First-principles data

Calculations on a hafnium–oxygen divacancy in HfO2 [#29] (charge -1, spin 1/2, on the O site with 3 Hf at a mean 2.10 Å, about C1 symmetry, nucleus: Hf with 7 O at 2.06 to 2.25 Å, 3.79 Å from the atom with the most spin) with DFT-HSE06 (remark: this charge is never the stable one; the electron may be partly the host's own; the isotropic part lacks core polarization) yield a smallest-magnitude principal value of the ¹⁷⁷Hf hyperfine tensor of -3.30 MHz, a principal component of A(¹⁷⁷Hf) with the second-largest magnitude of -6.59 MHz and a ¹⁷⁷Hf A-tensor eigenvalue of largest magnitude of -6.82 MHz.